When K2MnF6 (Fm-3m) is calculated with r2SCAN+U, the density is 3.06 g/cc and the E_hull (compound itself excluded from the hull) is 5 meV per atom. Experimentally, it has a density of 2.891 g/cm³ (cubic, K2PtCl6 type, X-ray diffraction).

When Ag2CdSiTeS3 (Cm) is calculated with r2SCAN+rVV10, the density is 5.07 g/cc, the E_hull (compound itself excluded from the hull) is 79 meV per atom and the E_coh is 3.47 eV atom⁻¹.

When barium boride (BaB₆) (Pm3̄m) is calculated with r²SCAN, the density is 4.32 g/cc, the E_coh is 6.10 eV atom⁻¹ and the electronic DOS g(EF) is 0.01 per eV per atom. Measurements on it find a density of 4.36 g/cm³ (cubic, 289 K).

When praseodymium rhodium boride (Pr₂Rh₅B₄) (Fmmm) is calculated with r²SCAN, the density is 8.99 g/cc, the E_hull (compound itself excluded from the hull) is -19 meV per atom and the electronic DOS g(EF) is 0.37 per eV per atom.

We ran r2SCAN+rVV10 on strontium antimonide (Sr₅Sb₃) (P6₃/mcm) and found that its density is 4.60 g/cc, its E_hull (compound itself excluded from the hull) is -42 meV per atom, its E_coh is 3.49 eV atom⁻¹ and its electronic DOS g(EF) is 0.04 per eV per atom.

When praseodymium molybdenum oxide (Pr₂Mo₄O₁₅) (P1̄) is calculated with HSE, the density is 4.52 g/cc and the E_hull (compound itself excluded from the hull) is 10 meV per atom.

When Mo₃Se₃Br (R3̄) is calculated with r²SCAN, the density is 6.30 g/cc, the E_hull (compound itself excluded from the hull) is 3 meV per atom, the E_coh is 4.35 eV atom⁻¹ and the electronic DOS g(EF) is 0.28 per eV per atom.

We ran r²SCAN on magnesium zinc oxide (MgZn₃O₄) (Pmn2₁) and found that its density is 4.99 g/cc, its E_hull (compound itself excluded from the hull) is 25 meV per atom and its E_coh is 4.11 eV atom⁻¹.